DFT results

rev-vdW-DF2//r²SCAN+rVV10 predicts that WF6 adsorbed on a full inhibitor layer of (dimethylamino)trimethylsilane (bound by SiMe3(NMe2) + H* → SiC3H9* + C2H7N; 2.8 per nm²) on amorphous SiO2 surface bearing 4.1 OH groups per nm² (1.45 nm² cell) (remark: not checked against measurements; one patch of a glass that a learned potential made; the slab has a lower form) has a molecular adsorption energy (negative if bound) of -0.26 eV.
HSE06-D3(BJ)//r²SCAN+rVV10 gives tricarbonyl(trimethylenemethane)ruthenium adsorbed on a full inhibitor layer of CF3COOH (bound by CF3COOH + NH2* → C2O2F3* + NH3; 3.4 per nm²), less one molecule per cell, on a-Si3N4 slab terminated by NH2 (4.3 nm⁻²) and NH (4.3 nm⁻²) (1.16 nm² cell) (remark: not checked against measurements; one patch of a glass that a learned potential made; the slab has a lower form) a molecular adsorption energy (negative if bound) of -0.66 eV.